Calculated properties

formula	symmetry	method	energy of Ni²⁺'s ³T2 band [eV]	energy of Ni²⁺'s ³T1(F) band [eV]	energy of Ni²⁺'s ³T1(P) band [eV]
MgTa2O6	P312	NEVPT2	0.76	1.30	3.01
ZnO	P3m1	NEVPT2	0.85	1.45	3.09
BaSrCaMgSi2O8	P3m1	NEVPT2	1.07	1.81	3.40
CdHfO3	R-3	NEVPT2	0.68	1.19	2.91